* tetragonal BeCu2I4 (I-42m): MACE-MPA-0+D3(BJ) (machine-learned potential) bulk elastic modulus 27 GPa
* tetragonal SrMnZnP (P4/nmm): PBEsol bulk elastic modulus 63 GPa
* cubic Be3HgTe4 (P-43m): PBEsol bulk elastic modulus 55 GPa
* tetragonal ordered Mg0.25Zn0.75Se (P-4m2), keeping the CdZn3Se4 lattice: BLYP bulk elastic modulus 43 GPa
* tetragonal RbCuC2 (P42/mmc): HSE06 bulk elastic modulus 28 GPa
* LuZrSbO6 (P312): SevenNet-l3i5 (machine-learned potential) bulk elastic modulus 147 GPa
* cubic Ti3PtO (Pm-3m): PBEsol bulk elastic modulus 208 GPa
* AuCu3-type USn3: HSE06 (remark: not the ground state; doubtful) bulk elastic modulus 61 GPa
* monoclinic In2Ga4AsPSb4 (Cm): PET-OMAD-S (machine-learned potential) bulk elastic modulus 49 GPa
* orthorhombic Ru2Sn3Pb (Fmm2): HSE06 bulk elastic modulus 130 GPa
* tetragonal YMn2Ga2 (P4/nmm): SevenNet-0 (machine-learned potential) bulk elastic modulus 48 GPa
* monoclinic ordered Mg0.5Hg0.5Te (C2/c): r2SCAN bulk elastic modulus 18 GPa
* hexagonal Cu6CoNi (P-6m2): PET-OMat-S (machine-learned potential) bulk elastic modulus 156 GPa
* In4AlP3Sb2 (Imm2): MACE-MPA-0 (machine-learned potential) bulk elastic modulus 58 GPa
* tetragonal Sc2Rh4SnGe (P4/nmm): r2SCAN bulk elastic modulus 178 GPa
* tetragonal Cs2La2Bi2S (I4/mmm): PET-MAD-S 1.6 (machine-learned potential) bulk elastic modulus 22 GPa